DFT results

Formula	System	Theory	Remark	Result
2H-MoTe2 (P63/mmc) containing 1.6×10²¹ cm⁻³ substitutional S_Te defects (6.25% of Te sites)	periodically doped bulk layered solid, neutral dopants, cell held at the pristine r2SCAN+rVV10 size and shape, no spin-orbit interaction	HSE06 on r2SCAN+rVV10 geometries	not checked against measurements; the conduction band edge is ill-defined	energy shift on doping of the lowest component of the split conduction band minimum -0.043 eV; spectral weight of the lowest level of the split conduction band edge 40 %; conduction band edge shift ΔEc on doping (second-lowest split level) 0.109 eV; spectral weight of the first excited sublevel of the split conduction band minimum (CBM) 55 %
MgZnO2, Pmc2₁ phase, with 12.5% of Mg replaced by Hf (2.6 × 10^21 cm^-3)	ordered alloy, periodic neutral dopants, undoped r2SCAN lattice, site symmetry m, no SOC	r²SCAN	not checked against measurements; the host is distorted throughout the cell; the conduction band edge is ill-defined	energy shift on doping of the lowest component of the split conduction band minimum -0.654 eV; spectral weight of the lowest level of the split conduction band edge 77 %; conduction band edge shift ΔEc on doping (second-lowest split level) 1.480 eV; spectral weight of the first excited sublevel of the split conduction band minimum (CBM) 18 %
2H-WS2 (P63/mmc) with Fe on 4.17% of the W sites (7.7×10²⁰ cm⁻³)	bulk layered crystal, periodic array of neutral dopants, at the undoped r2SCAN+rVV10 lattice, site symmetry -6m2, no spin-orbit coupling	r2SCAN on r2SCAN+rVV10 geometries	not checked against measurements; another form is close in energy, and other methods may prefer it	lowest majority-spin CBM sublevel shift (doped minus undoped) 0.052 eV; fraction of the majority-spin conduction-band-edge spectral weight in the lowest of its split levels 64 %; ΔE on doping (2nd-lowest sublevel of the split CB edge, majority spin) 0.234 eV; SW of the second-lowest conduction-band-edge sublevel, majority spin 23 %
C_B-doped cubic BN (F-43m) at 3.12% B-site occupancy (2.7×10^21 cm^-3)	neutral impurities periodically arranged on sites of 3m symmetry, undoped crystal's r2SCAN cell dimensions, no spin-orbit interaction	HSE06 on r2SCAN geometries	not checked against measurements	lowest majority-spin CBM sublevel shift (doped minus undoped) -2.560 eV; fraction of the majority-spin conduction-band-edge spectral weight in the lowest of its split levels 8 %; ΔE on doping (2nd-lowest sublevel of the split CB edge, majority spin) 0.033 eV; SW of the second-lowest conduction-band-edge sublevel, majority spin 66 %; doping-induced shift of the third-lowest level into which the conduction band edge splits, majority spin 0.461 eV; spectral weight of the third-lowest CBM-derived level (majority spin) 24 %
F-43m AlAs host with selenium incorporated at 3.12% of the arsenic lattice positions (6.8×10²⁰ cm⁻³)	non-SOC calculation, ordered array of neutral impurities, host at its undoped r2SCAN lattice constants	TASK on r2SCAN geometries	not checked against measurements	energy shift on doping of the lowest component of the split conduction band minimum -0.173 eV; spectral weight of the lowest level of the split conduction band edge 32 %; conduction band edge shift ΔEc on doping (second-lowest split level) -0.037 eV; spectral weight of the first excited sublevel of the split conduction band minimum (CBM) 67 %
MgZnO2, Pmc2₁ phase, with 6.25% of Zn replaced by Ge (1.3 × 10^21 cm^-3)	ordered alloy, periodic neutral dopants, undoped r2SCAN lattice, site symmetry m, no SOC	TASK on r2SCAN geometries	not checked against measurements; another form is close in energy, and other methods may prefer it; the conduction band edge is ill-defined	energy shift on doping of the lowest component of the split conduction band minimum -2.190 eV; spectral weight of the lowest level of the split conduction band edge 18 %; conduction band edge shift ΔEc on doping (second-lowest split level) 0.360 eV; spectral weight of the first excited sublevel of the split conduction band minimum (CBM) 77 %
MgZnO2 (Pmc21) with Mo on 6.25% of the Zn sites (1.3×10²¹ cm⁻³)	ordered alloy, periodic array of neutral dopants, at the undoped r2SCAN lattice, site symmetry 1, no spin-orbit coupling	r²SCAN	not checked against measurements; another form is close in energy, and other methods may prefer it; dopant states pin the Fermi level, so the carrier count is an estimate	lowest majority-spin CBM sublevel shift (doped minus undoped) -0.350 eV; fraction of the majority-spin conduction-band-edge spectral weight in the lowest of its split levels 63 %; ΔE on doping (2nd-lowest sublevel of the split CB edge, majority spin) 0.588 eV; SW of the second-lowest conduction-band-edge sublevel, majority spin 29 %
4H-SiC (space group P6₃mc) in which Se replaces 2.78% of the C atoms (1.3×10²¹ cm⁻³)	neutral dopants in a periodic supercell, hexagonal site with 4 Si neighbours, lattice fixed at the undoped host's r2SCAN values, site symmetry m, without spin-orbit coupling	LAK on r2SCAN geometries	not checked against measurements; another form is close in energy, and other methods may prefer it; the conduction band edge is ill-defined	energy shift on doping of the lowest component of the split conduction band minimum -0.918 eV; spectral weight of the lowest level of the split conduction band edge 28 %; conduction band edge shift ΔEc on doping (second-lowest split level) -0.085 eV; spectral weight of the first excited sublevel of the split conduction band minimum (CBM) 50 %; dopant-induced energy shift of the third-lowest level arising from conduction-band-edge splitting 0.373 eV; percentage spectral weight of the third-lowest split CBM level 15 %
InGaZnO4 (R3m) with As on 11.1% of the Ga sites (1.4×10²¹ cm⁻³)	crystal with Ga and Zn in separate layers, periodic array of neutral dopants, at the undoped r2SCAN lattice, site symmetry m, no spin-orbit coupling	TASK on r2SCAN geometries	not checked against measurements; another form is close in energy, and other methods may prefer it; the conduction band edge is ill-defined	energy shift on doping of the lowest component of the split conduction band minimum -1.572 eV; spectral weight of the lowest level of the split conduction band edge 31 %; conduction band edge shift ΔEc on doping (second-lowest split level) 0.503 eV; spectral weight of the first excited sublevel of the split conduction band minimum (CBM) 67 %
Fd-3m Ge_(1−x)Cd_x with x = 1.56% (6.8×10²⁰ substitutional Cd atoms per cm³)	periodic charge-neutral doping, pristine r2SCAN lattice constants, SOC not included, using the L-valley conduction band edge	r²SCAN	not checked against measurements	energy shift on doping of the lowest component of the split conduction band minimum 0.045 eV; spectral weight of the lowest level of the split conduction band edge 73 %; conduction band edge shift ΔEc on doping (second-lowest split level) 0.278 eV; spectral weight of the first excited sublevel of the split conduction band minimum (CBM) 13 %
Ge (Fd-3m) with Zn on 1.56% of the Ge sites (6.8×10²⁰ cm⁻³)	periodic array of neutral dopants, at the undoped r2SCAN lattice, no spin-orbit coupling, conduction band edge taken at L	TASK on r2SCAN geometries	not checked against measurements	energy shift on doping of the lowest component of the split conduction band minimum 0.067 eV; spectral weight of the lowest level of the split conduction band edge 74 %; conduction band edge shift ΔEc on doping (second-lowest split level) 0.287 eV; spectral weight of the first excited sublevel of the split conduction band minimum (CBM) 15 %
4H-SiC (space group P6₃mc) in which Mg replaces 6.25% of the Si atoms (3.0×10²¹ cm⁻³)	periodic neutral impurity centers of 3m symmetry, pseudo-cubic site with a first shell of 4 C, pristine r2SCAN lattice vectors, non-SOC calculation	HSE06 on r2SCAN geometries	not checked against measurements; another form is close in energy, and other methods may prefer it	doping-induced shift of the lowest level of the split conduction band edge (minority spin) -0.016 eV; share of the minority-spin CBM spectral weight carried by the lowest split level 59 %; ΔE on doping, 2nd-lowest split CBM level (minority spin) 0.323 eV; spectral weight of the second-lowest-energy component of the split conduction band minimum in the minority-spin channel 37 %
F-43m phase of AlSb with Se-for-Sb substitution at 6.25% of the Sb positions (doping level 1.1×10²¹ cm⁻³)	periodic doping, neutral charge state, lattice vectors held at pristine r2SCAN+rVV10 values, SOC off	HSE06 on r2SCAN geometries	not checked against measurements; its carriers are neither clearly free nor bound; the conduction band edge is ill-defined	energy shift on doping of the lowest component of the split conduction band minimum -0.177 eV; spectral weight of the lowest level of the split conduction band edge 58 %; conduction band edge shift ΔEc on doping (second-lowest split level) 0.086 eV; spectral weight of the first excited sublevel of the split conduction band minimum (CBM) 38 %
silicon-doped GaAlAs2 (P-4m2) with [Si_As] = 1.4×10²¹ cm⁻³ (6.25% of that sublattice)	periodically doped ordered alloy, neutral impurities, r2SCAN cell parameters from before doping, excluding SOC	HSE06 on r2SCAN geometries	not checked against measurements	energy shift on doping of the lowest component of the split conduction band minimum 0.045 eV; spectral weight of the lowest level of the split conduction band edge 50 %; conduction band edge shift ΔEc on doping (second-lowest split level) 0.156 eV; spectral weight of the first excited sublevel of the split conduction band minimum (CBM) 48 %
F-43m AlSb host with selenium incorporated at 3.12% of the antimony lattice positions (5.4×10²⁰ cm⁻³)	periodic doping, neutral charge state, lattice vectors held at pristine r2SCAN+rVV10 values, SOC off	LAK on r2SCAN geometries	not checked against measurements; its carriers are neither clearly free nor bound; the conduction band edge is ill-defined	energy shift on doping of the lowest component of the split conduction band minimum -0.120 eV; spectral weight of the lowest level of the split conduction band edge 48 %; conduction band edge shift ΔEc on doping (second-lowest split level) 0.065 eV; spectral weight of the first excited sublevel of the split conduction band minimum (CBM) 48 %
S-site-doped 2H-WS2 (P63/mmc) with an atomic ratio I/(S + I) of 2.08% (7.7×10²⁰ cm⁻³)	periodically doped bulk layered solid, neutral dopants, cell held at the pristine r2SCAN+rVV10 size and shape, no spin-orbit interaction	r2SCAN on r2SCAN+rVV10 geometries	not checked against measurements; its carriers are neither clearly free nor bound	energy shift on doping of the lowest component of the split conduction band minimum -0.252 eV; spectral weight of the lowest level of the split conduction band edge 30 %; conduction band edge shift ΔEc on doping (second-lowest split level) -0.052 eV; spectral weight of the first excited sublevel of the split conduction band minimum (CBM) 36 %; dopant-induced energy shift of the third-lowest level arising from conduction-band-edge splitting 0.007 eV; percentage spectral weight of the third-lowest split CBM level 25 %